Relaxed structures from a DFT study of these cases:
- an O vacancy with 2 N in place of 2 O beside it near the interface of amorphous SiO2 on amorphous InGaZnO4 (model 2)
- an O vacancy near the interface of amorphous SiO2 on amorphous InGaZnO4 (model 2)

They can include metastable forms and reference structures, such as a clean host or a free molecule. Learned potentials proposed many of the starting structures, and made any amorphous part.

A periodic cell (Ga20In20N2O147Si35Zn20, charge +6), relaxed in HSE06:
244
Lattice="11 0 0 0 11 0 0 0 26.7144" pbc="T T T"
O 6.867 1.33 0.01
O 1.225 6.993 0.103
O 3.53 9.138 0.096
Zn 10.784 3.44 0.512
O 7.214 3.776 0.609
Zn 5.694 0.023 0.725
O 6.681 6.808 0.713
O 9.49 10.569 0.728
O 6.63 9.372 0.845
Ga 2.494 10.491 1.104
Zn 2.769 7.682 1.175
O 9.886 8.006 1.463
Zn 2.517 2.506 1.65
Zn 10.998 6.425 1.696
O 4.16 0.06 1.831
O 3.837 6.281 1.773
O 1.162 4.077 1.927
O 9.804 2.474 1.956
O 9.179 5.411 1.975
O 1.571 9.105 1.953
Zn 10.442 0.612 2.083
In 8.374 9.314 2.11
O 1.484 0.864 2.16
In 5.675 6.65 2.55
In 8.065 3.473 2.662
O 3.6 3.265 2.984
In 2.846 5.18 3.224
O 1.145 6.667 3.349
O 7.395 7.783 3.279
O 9.074 10.829 3.396
O 6.771 2.097 3.5
In 0.168 3.242 3.509
Ga 8.532 6.297 3.472
Ga 4.657 10.256 3.487
O 6.939 5.154 3.559
Ga 1.696 8.504 3.739
O 3.615 8.748 3.781
O 6.468 10.27 3.784
Zn 2.029 0.56 4.025
Zn 4.916 2.362 3.974
O 9.447 3.862 4.332
Ga 7.535 0.698 4.4
O 4.573 6.226 4.401
O 3.924 0.591 4.551
O 0.67 1.727 4.792
O 0.913 9.936 4.8
O 9.479 6.72 4.968
O 1.95 4.558 5.143
Zn 6.997 8.68 5.088
Zn 10.039 10.594 5.11
Ga 5.996 5.219 5.257
In 0.52 6.17 5.47
Ga 3.894 7.695 5.497
O 4.98 3.668 5.645
O 1.947 7.745 5.6
O 8.863 1.122 5.672
O 6.84 6.714 6.034
O 5.218 8.992 5.993
O 8.602 9.428 6.041
In 9.357 3.05 6.28
Ga 3.205 3.738 6.282
O 6.385 0.979 6.404
O 7.577 4.23 6.373
Ga 8.53 5.889 6.469
In 4.501 0.06 6.584
Ga 1.142 1.554 6.559
O 2.911 1.9 6.679
O 10.253 5.069 6.743
Ga 1.252 9.411 6.665
Zn 6.236 2.849 7.044
O 4.134 6.624 7.038
O 0.264 0.076 7.265
O 2.902 9.829 7.292
Zn 8.004 0.182 7.356
Zn 5.78 7.6 7.506
Ga 9.257 8.576 7.521
O 0.115 2.714 7.577
O 0.104 8.247 7.578
O 3.328 4.071 8.068
O 8.555 6.928 8.054
O 8.879 1.714 8.412
Zn 0.177 4.509 8.374
Ga 3.288 5.916 8.507
O 4.518 0.592 8.678
O 1.409 5.907 8.682
O 8.546 9.736 8.768
Ga 10.734 1.227 8.871
Zn 3.128 2.23 8.908
O 6.445 3.423 8.913
O 5.661 8.738 8.997
In 3.736 9.591 9.205
Ga 1.014 7.643 9.328
O 9.328 4.36 9.421
Ga 8.107 2.948 9.547
O 1.468 1.494 9.613
O 2.937 7.676 9.637
Ga 9.046 6.139 9.671
O 4.657 5.842 9.801
O 0.956 9.426 9.975
Zn 10.059 9.654 10.01
Ga 5.271 4.177 10.148
O 10.488 7.132 10.302
In 7.044 8.655 10.488
O 10.266 0.56 10.636
In 5.307 1.023 10.59
O 4.207 2.74 10.59
O 7.956 6.706 11.006
In 1.532 0.066 11.126
O 7.508 2.06 11.097
O 3.629 10.638 11.098
Ga 3.924 7.021 11.205
N 0.211 3.617 11.322
O 6.404 10.514 11.437
N 10.292 3.078 11.548
O 8.847 9.231 11.52
In 8.429 0.274 11.797
O 5.977 4.457 11.873
O 5.593 7.771 11.885
O 3.179 5.5 12.029
In 9.896 7.575 12.328
Ga 1.54 4.864 12.427
O 3.066 8.219 12.419
In 4.628 9.542 12.728
Zn 7.14 3.026 12.783
In 6.902 6.138 12.755
O 0.389 6.12 12.901
O 2.26 3.416 13.229
In 4.304 4.127 13.217
O 1.46 0.27 13.271
O 0.25 8.905 13.33
Zn 1.715 7.469 13.479
O 5.446 2.422 13.632
O 8.206 4.456 13.561
O 8.492 0.653 13.767
O 8.469 7.148 13.794
O 10.359 3.107 14.13
O 5.3 5.858 14.175
O 4.983 10.83 14.19
In 1.065 2.074 14.316
Si 0.812 10.083 14.257
Si 5.034 1.294 14.771
Si 9.13 3.884 14.775
O 10.74 0.043 15.046
O 6.472 8.009 15.122
O 8.81 9.324 15.125
Si 9.078 10.908 15.058
O 3.484 1.782 15.198
Si 8.085 7.91 15.189
O 3.936 7.962 15.223
O 1.854 9.47 15.334
O 1.632 6.859 15.444
Si 5.227 7 15.351
O 8.095 3.043 15.669
O 1.531 3.384 15.926
O 9.848 4.992 15.87
Zn 0.853 5.2 15.916
O 6.02 1.476 16.045
Si 2.515 8.122 16.004
O 4.02 4.149 16.176
Si 3.033 2.881 16.321
O 8.51 0.559 16.399
O 8.48 7.082 16.513
Si 7.522 1.818 16.567
O 5.275 6.327 16.806
Si 9.22 5.831 17.2
Si 4.72 4.953 17.427
O 2.721 8.158 17.569
O 2.974 2.149 17.712
O 5.873 4.059 18.02
O 7.641 2.263 18.106
O 8.316 4.868 18.069
O 10.489 6.305 18.082
O 0.628 0.99 18.434
O 3.582 5.157 18.535
Si 7.31 3.74 18.659
Si 1.874 1.97 18.874
Si 2.619 8.21 19.194
O 9.8 9.959 19.226
O 1.258 3.403 19.276
Si 10.756 0.232 19.59
O 1.135 7.695 19.553
O 2.992 9.703 19.627
Si 10.847 6.745 19.654
O 2.767 1.33 20.047
O 3.637 7.252 19.985
Si 3.754 5.654 20.091
O 7.291 3.782 20.252
O 9.802 1.295 20.374
O 9.678 7.612 20.355
O 0.091 5.384 20.5
Si 9.219 9.152 20.549
O 5.2 5.308 20.65
Si 2.469 10.852 20.625
Si 1.194 4.205 20.683
O 0.871 10.717 20.659
O 7.63 9.171 20.904
O 2.612 4.931 20.968
Si 6.357 4.471 21.376
Si 9.292 0.713 21.803
O 0.917 3.089 21.833
O 9.729 10.106 21.814
O 7.68 0.636 21.963
O 3.086 10.788 22.086
O 7.232 5.489 22.239
O 5.554 9.968 22.232
Si 7.151 10.092 22.174
O 5.681 3.308 22.267
O 9.977 1.62 22.956
Si 4.362 10.683 23.027
Si 0.407 2.352 23.168
O 8.738 7.39 23.333
O 9.508 4.968 23.452
Si 8.155 5.883 23.478
O 4.923 1.094 23.578
Si 5.236 2.663 23.642
O 7.713 9.721 23.676
O 1.303 1.245 24.006
O 3.845 3.335 24.205
O 0.421 3.5 24.307
Si 8.76 8.665 24.31
O 3.855 9.848 24.313
O 0.807 6.046 24.409
Si 10.676 4.895 24.522
O 10.204 9.204 24.746
O 6.386 2.951 24.776
O 7.405 5.669 24.871
O 3.049 7.334 24.95
Si 3.948 8.628 25.32
O 5.492 8.168 25.419
Si 1.953 6.294 25.506
Si 1.105 1.219 25.609
Si 3.372 3.461 25.72
O 8.123 8.187 25.777
O 2.661 4.885 25.98
O 10.658 1.759 26.145
O 10.141 4.878 26.091
O 2.286 2.284 26.276
O 1.383 10.768 26.314
Zn 8.828 1.016 26.412
Si 6.27 2.841 26.378
Si 6.676 8.137 26.477
O 4.661 3.093 26.702
In 8.216 5.549 26.697
In 10.827 9.067 26.653

A periodic cell (Ga20In20N2O147Si35Zn20, charge +5, net moment 1 μB), relaxed in HSE06:
244
Lattice="11 0 0 0 11 0 0 0 26.7144" pbc="T T T"
O 7.019 1.372 0.009
In 8.433 5.675 0.064
O 3.607 8.994 0.099
Zn 10.875 3.467 0.565
O 7.316 3.834 0.582
Zn 5.858 0.054 0.715
O 6.81 6.845 0.737
O 9.678 10.465 0.739
O 6.764 9.386 0.866
Ga 2.618 10.422 1.01
Zn 2.777 7.477 1.172
O 9.86 7.793 1.248
Zn 2.573 2.474 1.677
O 4.057 6.165 1.714
O 4.274 0.035 1.752
O 1.563 9.12 1.805
Zn 10.61 0.582 2.046
O 9.899 2.439 2.027
O 1.252 4.013 1.977
O 1.62 0.816 2.1
O 9.169 5.3 2.07
In 8.534 9.153 2.084
Zn 10.845 6.544 2.276
In 8.099 3.42 2.571
In 5.833 6.559 2.566
O 1.616 6.747 2.954
O 3.647 3.203 3.068
In 2.951 5.141 3.163
O 7.547 7.618 3.392
Ga 4.72 10.247 3.403
O 9.183 10.732 3.365
O 6.83 2.029 3.451
In 0.194 3.36 3.597
Ga 1.828 8.501 3.583
O 6.96 5.027 3.706
O 3.731 8.724 3.719
O 6.523 10.22 3.745
Ga 8.623 6.021 3.763
Zn 2.062 0.56 3.976
Zn 4.993 2.3 4.011
Ga 7.688 0.603 4.208
O 10.189 6.728 4.348
O 9.387 3.925 4.367
O 4.643 6.172 4.417
O 3.982 0.542 4.529
O 1.048 9.884 4.588
O 0.674 1.724 4.737
Zn 7.028 8.671 5.008
O 1.807 4.566 5.138
Zn 10.101 10.516 5.129
Ga 5.964 5.132 5.354
Ga 3.94 7.636 5.434
O 2.015 7.705 5.506
O 8.789 1.061 5.664
O 4.87 3.615 5.737
In 0.509 6.257 5.879
O 8.646 9.269 5.889
O 5.298 8.876 5.974
In 9.286 3.003 6.234
Ga 3.046 3.644 6.208
O 6.943 6.439 6.285
Ga 1.037 1.386 6.524
Ga 1.292 9.32 6.461
In 4.471 10.94 6.548
O 6.295 0.879 6.557
O 7.439 3.931 6.589
O 2.81 1.819 6.666
O 10.036 5.069 6.902
O 0.202 10.821 6.878
O 4.201 6.565 7.005
Zn 6.029 2.681 7.143
O 2.909 9.697 7.239
Ga 8.227 5.481 7.318
Zn 7.971 0.252 7.357
O 0.04 8.184 7.421
O 0.027 2.611 7.478
Zn 5.818 7.591 7.498
Ga 9.209 8.586 7.451
O 2.857 4.058 8.024
Zn 0.607 4.38 8.134
O 1.363 6.142 8.123
O 8.466 7.102 8.308
Ga 3.229 5.95 8.398
O 8.792 1.809 8.565
O 8.532 9.855 8.627
O 4.361 0.535 8.666
Zn 3.014 2.133 8.825
O 5.594 8.689 9.022
O 6.049 3.083 9.088
Ga 10.575 1.679 9.206
O 8.48 4.632 9.18
Ga 0.899 7.672 9.213
In 3.659 9.541 9.187
O 1.379 1.321 9.488
Ga 7.815 2.97 9.606
O 2.809 7.634 9.624
O 4.466 5.757 9.79
Ga 9.039 6.219 9.845
O 0.795 9.411 9.931
Zn 9.962 9.899 9.892
N 0.018 3.623 10.044
Ga 5 4.109 10.283
O 10.636 6.902 10.381
In 5.149 1.035 10.541
In 6.978 8.698 10.509
O 3.914 2.675 10.648
O 10.222 0.677 10.812
In 1.433 0.02 11.126
O 3.524 10.593 11.078
N 0.252 3.77 11.162
O 8.008 6.809 11.212
Ga 3.786 7.014 11.206
O 7.531 2.179 11.256
O 8.819 9.3 11.419
O 6.344 10.593 11.378
In 8.35 0.331 11.874
O 5.785 4.536 11.934
O 5.487 7.792 11.861
O 2.999 5.559 12.075
Ga 1.31 4.888 12.397
In 9.829 7.641 12.366
O 2.958 8.249 12.415
In 4.512 9.56 12.732
Zn 6.988 3.134 12.846
In 6.811 6.203 12.825
O 0.249 6.169 13.078
O 1.408 0.318 13.273
O 2.131 3.553 13.347
O 0.183 8.978 13.327
In 4.136 4.267 13.366
Zn 1.638 7.478 13.496
O 8.058 4.553 13.641
O 5.325 2.561 13.71
O 8.34 0.517 13.86
O 8.373 7.263 13.854
O 10.22 3.15 14.021
O 4.924 10.926 14.101
O 5.21 5.99 14.234
In 0.93 2.136 14.281
Si 0.747 10.148 14.263
Si 4.953 1.354 14.771
Si 9.05 3.926 14.771
O 10.677 0.117 15.046
O 3.405 1.797 15.223
O 3.895 8.134 15.223
Si 9.025 10.888 15.154
Si 8.042 7.934 15.297
O 6.431 8.102 15.26
O 8.861 9.3 15.347
Si 5.15 7.132 15.413
O 1.759 9.527 15.361
O 1.65 6.896 15.46
O 8.062 3.046 15.685
Zn 0.827 5.228 15.821
O 9.825 5.002 15.859
O 5.967 1.477 16.033
O 1.425 3.377 15.964
Si 2.466 8.201 16.016
O 3.92 4.191 16.183
Si 2.942 2.899 16.331
O 8.464 0.583 16.473
Si 7.457 1.832 16.582
O 8.393 7.017 16.575
O 5.075 6.431 16.847
Si 9.23 5.811 17.223
Si 4.649 4.995 17.43
O 2.68 8.229 17.578
O 2.975 2.187 17.733
O 5.915 4.199 17.922
O 7.52 2.273 18.124
O 8.404 4.803 18.111
O 10.5 6.334 18.073
O 0.664 1.002 18.471
O 3.581 5.1 18.611
Si 7.282 3.773 18.654
Si 1.903 1.989 18.916
Si 2.615 8.235 19.207
O 9.855 9.968 19.239
O 1.285 3.417 19.316
Si 10.791 0.248 19.626
O 1.141 7.703 19.577
Si 10.851 6.753 19.654
O 2.997 9.717 19.661
O 3.65 7.264 19.952
O 2.815 1.343 20.072
Si 3.757 5.672 20.141
O 7.244 3.839 20.239
O 9.677 7.618 20.344
O 9.82 1.305 20.392
O 0.084 5.391 20.495
Si 9.243 9.163 20.551
Si 1.197 4.228 20.715
O 5.198 5.369 20.737
O 0.906 10.763 20.711
Si 2.506 10.873 20.669
O 7.655 9.195 20.896
O 2.599 4.981 21.02
Si 6.366 4.504 21.421
Si 9.323 0.717 21.826
O 0.924 3.102 21.849
O 9.761 10.109 21.814
O 7.712 0.645 21.976
O 3.139 10.791 22.119
Si 7.192 10.097 22.19
O 5.706 3.296 22.255
O 7.269 5.464 22.316
O 5.597 9.963 22.252
O 10.022 1.603 22.98
Si 4.418 10.686 23.064
Si 0.448 2.346 23.189
O 8.789 7.393 23.33
O 9.593 4.977 23.456
Si 8.233 5.879 23.529
O 4.989 1.099 23.59
Si 5.302 2.666 23.65
O 7.788 9.728 23.671
O 1.378 1.258 23.998
O 3.926 3.354 24.21
O 0.46 3.472 24.336
O 0.935 5.997 24.281
Si 8.845 8.673 24.307
O 3.943 9.87 24.366
Si 10.77 4.898 24.524
O 6.48 2.955 24.749
O 10.289 9.204 24.737
O 3.236 7.3 24.754
O 7.555 5.669 24.954
Si 4.051 8.586 25.307
Si 2.084 6.338 25.356
O 5.611 8.185 25.408
Si 1.228 1.244 25.613
Si 3.474 3.508 25.732
O 8.203 8.214 25.764
O 2.765 4.942 25.945
O 10.281 4.9 26.099
O 10.787 1.75 26.208
O 1.56 10.781 26.229
O 2.389 2.333 26.274
Zn 8.988 0.929 26.447
Si 6.395 2.883 26.356
Si 6.772 8.155 26.486
O 1.364 7.142 26.572
In 0.039 8.93 26.612
O 4.781 3.128 26.69

A periodic cell (Ga20In20N2O147Si35Zn20, charge +5, net moment 1 μB), relaxed in HSE06:
244
Lattice="11 0 0 0 11 0 0 0 26.7144" pbc="T T T"
O 4.728 3.112 0.015
In 8.261 5.594 0.011
In 10.942 9.081 0.03
O 6.936 1.349 0.057
O 1.283 7.007 0.101
O 3.607 9.164 0.106
Zn 10.784 3.465 0.581
O 7.273 3.8 0.623
O 6.689 6.82 0.716
Zn 5.766 0.038 0.776
O 9.579 10.584 0.807
O 6.715 9.396 0.866
Ga 2.552 10.536 1.098
Zn 2.843 7.685 1.168
O 9.926 7.995 1.496
Zn 2.488 2.557 1.704
Zn 0.046 6.413 1.715
O 4.205 0.102 1.836
O 3.902 6.279 1.771
O 1.587 9.129 1.845
O 9.834 2.503 2.033
O 1.148 4.118 1.972
O 9.204 5.419 2.025
Zn 10.485 0.654 2.184
O 1.525 0.887 2.172
In 8.45 9.32 2.166
In 5.732 6.637 2.568
In 8.082 3.485 2.701
O 3.575 3.319 3.038
In 2.847 5.25 3.258
O 1.244 6.703 3.269
O 7.468 7.77 3.306
O 6.765 2.115 3.531
Ga 4.66 10.281 3.491
O 9.092 10.863 3.474
In 0.192 3.368 3.631
O 6.962 5.159 3.608
Ga 8.605 6.276 3.568
Ga 1.712 8.491 3.644
O 3.645 8.749 3.721
O 6.474 10.29 3.777
Zn 4.905 2.388 3.985
Zn 2.004 0.588 4.056
Ga 7.53 0.713 4.445
O 9.415 3.904 4.399
O 4.585 6.229 4.397
O 3.92 0.613 4.56
O 0.969 9.913 4.628
O 0.678 1.791 4.85
O 9.551 6.693 5.084
Zn 6.994 8.703 5.061
O 1.878 4.597 5.204
Zn 10.076 10.671 5.197
Ga 5.976 5.214 5.297
Ga 3.919 7.71 5.46
O 1.999 7.768 5.576
O 8.821 1.191 5.745
O 4.913 3.672 5.682
In 0.589 6.237 5.924
O 6.847 6.737 6.013
O 5.213 9.01 5.976
O 8.541 9.475 6.025
Ga 3.125 3.706 6.307
O 6.363 0.973 6.411
In 9.326 3.089 6.351
O 7.496 4.247 6.419
Ga 8.495 5.892 6.515
Ga 1.269 9.394 6.521
In 4.479 0.057 6.58
Ga 1.062 1.479 6.656
O 2.844 1.874 6.737
O 10.154 5.01 6.916
O 0.193 10.905 6.945
Zn 6.178 2.832 7.045
O 4.206 6.609 6.99
O 2.881 9.819 7.277
Zn 8.005 0.216 7.391
O 0.045 8.204 7.425
Zn 5.816 7.628 7.477
Ga 9.211 8.598 7.468
O 0.081 2.667 7.695
O 3.215 4.072 8.103
O 1.389 6.063 8.133
O 8.494 6.969 8.078
Ga 3.288 5.951 8.418
Zn 0.241 4.508 8.482
O 8.838 1.686 8.585
O 4.516 0.558 8.675
O 8.495 9.735 8.743
Zn 3.088 2.154 8.897
O 6.302 3.315 8.944
O 5.615 8.688 9.01
Ga 0.942 7.633 9.186
In 3.704 9.56 9.175
Ga 10.64 1.558 9.268
O 1.474 1.226 9.516
O 9.135 4.332 9.466
Ga 7.968 2.943 9.623
O 2.852 7.616 9.584
Ga 8.996 6.108 9.659
O 4.579 5.819 9.789
O 0.849 9.35 9.925
Zn 9.995 9.745 9.951
Ga 5.146 4.144 10.148
O 10.563 6.925 10.246
In 7.024 8.636 10.479
In 5.275 1.006 10.589
O 4.106 2.692 10.6
N 0.673 4.062 10.56
O 10.249 0.515 10.821
N 0.098 3.078 10.782
O 7.966 6.715 11.027
O 3.608 10.593 11.064
In 1.502 10.913 11.14
O 7.439 2.023 11.173
Ga 3.871 7.019 11.178
O 6.371 10.48 11.435
O 8.839 9.195 11.481
In 8.379 0.228 11.874
O 5.889 4.463 11.853
O 5.55 7.747 11.868
O 3.099 5.581 12.085
Ga 1.425 4.847 12.227
In 9.889 7.524 12.276
O 3.007 8.27 12.348
In 6.852 6.133 12.743
In 4.608 9.527 12.714
Zn 7.048 3.045 12.793
O 0.337 6.08 12.964
O 2.179 3.439 13.127
In 4.203 4.156 13.212
O 1.44 0.238 13.258
O 0.231 8.887 13.294
Zn 1.714 7.422 13.415
O 5.373 2.459 13.634
O 8.075 4.464 13.612
O 8.367 0.552 13.842
O 8.437 7.148 13.765
O 10.266 3.125 13.967
In 0.973 2.093 14.146
O 4.963 10.845 14.145
O 5.249 5.866 14.167
Si 0.768 10.062 14.242
Si 4.995 1.301 14.749
Si 9.081 3.86 14.738
O 10.685 0.026 15.008
O 6.454 7.993 15.127
Si 9.035 10.838 15.107
O 3.447 1.768 15.167
Si 8.066 7.854 15.186
O 3.92 8.013 15.178
O 8.83 9.248 15.208
Si 5.184 7.012 15.334
O 1.799 9.469 15.339
O 1.647 6.85 15.378
Zn 0.812 5.18 15.614
O 8.135 2.966 15.674
O 1.455 3.357 15.797
O 9.838 4.952 15.831
O 5.998 1.462 16.015
Si 2.491 8.122 15.964
O 3.927 4.151 16.16
Si 2.943 2.871 16.252
O 8.468 0.489 16.451
O 8.423 6.982 16.493
Si 7.497 1.769 16.565
O 5.166 6.342 16.79
Si 9.223 5.774 17.185
Si 4.666 4.939 17.399
O 2.7 8.132 17.532
O 2.88 2.16 17.652
O 5.88 4.086 17.933
O 7.567 2.22 18.106
O 8.354 4.779 18.054
O 10.441 6.315 18.092
O 0.591 0.99 18.453
Si 7.279 3.716 18.629
O 3.591 5.102 18.571
Si 1.845 1.971 18.862
Si 2.606 8.194 19.156
O 1.249 3.397 19.302
O 9.803 9.954 19.276
O 1.125 7.686 19.531
Si 10.755 0.23 19.628
Si 10.836 6.738 19.65
O 2.98 9.691 19.584
O 3.632 7.245 19.948
O 2.785 1.319 19.994
Si 3.76 5.651 20.104
O 7.24 3.786 20.22
O 9.81 1.291 20.425
O 9.696 7.606 20.396
O 0.093 5.383 20.503
Si 9.245 9.143 20.605
Si 2.496 10.847 20.594
Si 1.198 4.211 20.699
O 5.202 5.345 20.703
O 0.897 10.726 20.675
O 2.614 4.941 20.986
O 7.664 9.161 20.98
Si 6.374 4.491 21.388
Si 9.326 0.707 21.862
O 0.932 3.101 21.858
O 9.772 10.102 21.861
O 7.717 0.625 22.039
O 3.156 10.786 22.036
O 7.301 5.481 22.233
O 5.718 3.329 22.295
O 5.608 9.943 22.309
Si 7.201 10.077 22.259
O 10.017 1.622 23.002
Si 4.39 10.688 23.033
Si 0.442 2.369 23.202
O 8.789 7.388 23.37
O 9.569 4.976 23.47
Si 8.205 5.876 23.494
O 4.941 1.106 23.569
Si 5.277 2.669 23.666
O 7.79 9.715 23.75
O 1.353 1.274 24.032
O 3.897 3.348 24.24
O 0.461 3.512 24.343
O 3.848 9.862 24.309
O 0.873 6.048 24.417
Si 8.836 8.645 24.374
Si 10.727 4.914 24.555
O 6.436 2.925 24.795
O 10.274 9.172 24.833
O 7.453 5.638 24.881
O 3.124 7.344 24.963
Si 4.004 8.655 25.329
O 5.563 8.237 25.414
Si 2.016 6.312 25.516
Si 1.157 1.264 25.639
Si 3.434 3.483 25.758
O 8.179 8.138 25.82
O 2.729 4.91 26.001
O 10.186 4.909 26.121
O 10.709 1.792 26.188
O 2.335 2.325 26.31
O 1.458 10.811 26.31
Si 6.334 2.854 26.402
Zn 8.9 1.026 26.497
Si 6.722 8.162 26.503

A periodic cell (Ga20In20O150Si35Zn20), relaxed in r2SCAN:
245
Lattice="11 0 0 0 11 0 0 0 26.7144" pbc="T T T"
O 4.743 3.085 0.015
In 8.229 5.654 0.003
O 1.323 6.954 0.082
In 0.012 9.091 0.108
O 3.572 9.079 0.143
Zn 8.947 1.116 0.243
O 6.937 1.335 0.288
Zn 10.676 3.407 0.572
O 7.223 3.85 0.558
O 6.616 6.853 0.694
O 6.861 9.454 0.867
O 9.743 10.555 0.989
Ga 2.592 10.518 1.14
Zn 2.802 7.654 1.261
O 9.873 7.849 1.388
Zn 6.014 0.114 1.466
Zn 10.991 6.267 1.616
Zn 2.341 2.568 1.702
O 3.896 6.201 1.724
O 9.518 2.365 1.779
O 1.494 9.121 1.798
O 0.954 4.103 1.937
O 9.105 5.357 2.016
O 4.2 10.945 1.962
O 1.583 0.853 2.107
In 8.536 9.235 2.24
Zn 10.527 0.726 2.477
In 5.691 6.638 2.581
In 7.95 3.435 2.65
O 3.41 3.314 3.059
O 1.19 6.676 3.119
In 2.796 5.284 3.271
O 7.455 7.686 3.331
O 6.606 2.031 3.4
O 6.387 10.296 3.544
O 8.966 10.829 3.538
O 6.82 5.097 3.587
Ga 1.54 8.449 3.617
O 3.451 8.582 3.609
Ga 8.546 6.103 3.651
Ga 4.537 10.095 3.683
In 0.177 3.545 3.803
Zn 4.779 2.353 3.999
Zn 1.926 0.686 4.129
O 0.246 1.582 4.307
O 9.277 4.016 4.37
O 4.444 6.2 4.424
O 3.812 0.598 4.518
Ga 7.366 0.676 4.467
O 0.894 9.904 4.598
Zn 6.901 8.676 5.043
O 1.608 4.585 5.144
Zn 10.096 0.009 5.185
O 9.42 6.681 5.169
Ga 5.815 5.135 5.296
Ga 3.76 7.706 5.467
O 4.692 3.619 5.621
O 1.817 7.684 5.56
O 4.995 9.156 5.597
O 8.682 1.304 5.671
O 6.629 6.802 5.959
O 8.343 9.531 6.002
O 6.213 0.947 6.218
Ga 2.887 3.608 6.203
In 0.348 6.246 6.195
O 7.236 4.345 6.34
In 9.19 3.178 6.436
O 2.588 1.791 6.507
Ga 1.139 9.399 6.459
In 4.279 0.15 6.554
Ga 8.237 5.989 6.603
O 0.084 10.915 6.942
O 4.079 6.756 7.06
Zn 6.26 2.777 7.204
O 9.79 5.145 7.247
O 2.768 9.761 7.222
Zn 7.879 0.385 7.325
O 0.045 2.933 7.421
O 10.884 8.239 7.391
Ga 1.015 1.399 7.459
Ga 9.049 8.722 7.468
Zn 5.809 7.511 7.597
O 2.943 4.153 7.945
O 8.107 2.284 8.104
O 8.159 7.173 8.111
O 1.207 6.076 8.229
Ga 3.118 5.988 8.42
O 4.355 0.531 8.625
Zn 0.183 4.409 8.734
O 8.456 10.02 8.657
Zn 3.381 2.451 8.845
O 5.463 2.91 8.938
O 5.56 8.756 8.944
O 1.661 1.411 9.195
Ga 0.743 7.743 9.197
In 3.616 9.599 9.172
O 7.255 4.802 9.488
O 2.682 7.683 9.599
Ga 8.256 3.145 9.719
Ga 8.686 6.087 9.672
Zn 10.042 10.429 9.713
O 4.379 5.818 9.811
O 0.75 9.554 9.868
Ga 5.514 4.384 10.137
O 9.646 4.405 10.106
O 10.271 7.127 10.07
O 9.762 1.368 10.266
In 7.072 8.971 10.345
In 5.205 1.209 10.473
Ga 0.505 1.913 10.524
O 3.946 2.923 10.797
O 1.007 3.721 10.763
O 7.9 7.111 11.041
O 3.686 10.535 11.11
O 6.541 10.823 11.09
O 7.361 2.404 11.198
Ga 3.788 7.052 11.203
O 8.995 9.639 11.298
Ga 2.624 3.852 11.626
In 1.661 10.086 11.688
In 8.361 0.595 11.797
Zn 10.539 4.624 11.906
O 5.374 7.968 11.902
O 5.755 4.747 12.016
O 0.9 1.049 12.079
In 9.806 7.882 12.129
O 3.078 5.578 12.217
O 2.746 8.207 12.337
O 10.957 6.273 12.701
In 6.802 6.46 12.695
Zn 7.034 3.412 12.807
In 4.321 9.583 13.011
O 0.275 9.142 13.15
O 2.649 3.256 13.348
Zn 1.696 6.701 13.298
O 8.273 4.807 13.418
O 10.421 3.43 13.598
O 8.81 0.756 13.747
O 8.289 7.596 13.722
O 5.49 0.045 13.806
In 4.277 4.486 13.83
O 2.401 10.514 13.78
In 1.021 2.028 13.912
O 5.608 2.759 13.924
O 5.442 6.184 14.34
Si 1.067 9.836 14.395
Si 9.276 4.137 14.538
Si 5.399 1.342 14.739
O 0.1 0.082 14.894
Si 9.442 0.028 15.01
O 2.305 6.403 15.101
Si 8.186 8.131 15.245
O 8.291 3.117 15.335
O 8.985 9.516 15.269
O 3.93 1.473 15.417
O 4.048 8.293 15.358
Si 5.305 7.259 15.561
O 6.59 8.225 15.583
O 1.403 8.863 15.627
O 9.91 5.051 15.736
O 1.514 2.585 15.779
O 6.51 1.3 15.937
Si 2.552 7.748 15.915
O 3.879 4.026 16.091
Si 3.033 2.545 16.208
O 9.101 0.839 16.356
Si 7.924 1.937 16.38
O 8.79 7.234 16.433
O 5.077 6.325 16.862
Si 9.398 5.875 17.043
Si 4.619 4.843 17.333
O 2.691 7.676 17.521
O 3.075 2.165 17.763
O 5.904 4.016 17.79
O 7.927 2.469 17.906
O 8.268 5.09 17.897
O 10.538 6.259 18.127
O 0.692 0.879 18.437
Si 7.37 3.873 18.454
O 3.627 4.933 18.589
Si 1.94 1.881 18.85
Si 2.641 8.005 19.095
O 1.284 3.268 19.338
O 9.812 9.873 19.277
O 3.02 9.547 19.401
Si 10.828 0.12 19.589
O 1.182 7.599 19.646
Si 10.885 6.645 19.668
O 2.821 1.166 20.015
O 3.69 7.123 19.951
O 7.302 3.832 20.068
Si 3.801 5.525 20.095
O 9.926 1.197 20.428
O 9.746 7.52 20.434
O 0.121 5.282 20.53
Si 2.55 10.649 20.496
Si 9.302 9.058 20.627
O 0.953 10.512 20.604
Si 1.23 4.112 20.708
O 5.233 5.24 20.731
O 2.651 4.841 20.998
O 7.72 9.076 21.02
Si 6.483 4.435 21.33
Si 9.401 0.63 21.861
O 0.975 3.022 21.883
O 9.843 10.025 21.876
O 3.221 10.474 21.929
O 7.781 0.549 22.006
O 7.416 5.456 22.142
O 5.916 3.271 22.306
Si 7.268 10.007 22.297
O 5.679 9.842 22.381
O 10.049 1.57 23.002
Si 4.397 10.586 23.002
Si 0.471 2.319 23.237
O 4.865 1.086 23.352
O 9.642 4.95 23.43
O 8.833 7.353 23.37
Si 8.263 5.829 23.46
Si 5.34 2.592 23.635
O 7.881 9.684 23.776
O 1.397 1.229 24.035
O 3.988 3.325 24.219
O 3.836 9.871 24.332
O 0.485 3.484 24.353
O 0.93 6.014 24.396
Si 8.895 8.586 24.417
Si 10.767 4.898 24.559
O 6.459 2.679 24.823
O 7.475 5.534 24.812
O 3.184 7.326 24.93
O 10.337 9.076 24.882
O 5.599 8.33 25.415
Si 4.015 8.661 25.369
Si 2.074 6.298 25.506
Si 1.201 1.219 25.662
Si 3.48 3.447 25.742
O 8.175 8.038 25.805
O 2.788 4.885 25.953
O 10.18 4.921 26.105
O 10.762 1.753 26.186
O 2.37 2.312 26.276
O 1.55 10.764 26.274
Si 6.342 2.764 26.445
Si 6.738 8.23 26.536
